Calculated properties

* Co(H3PO4)2(H2PO4)2 (P-1): r2SCAN+U+rVV10 magnetic moment 0.1 μB/atom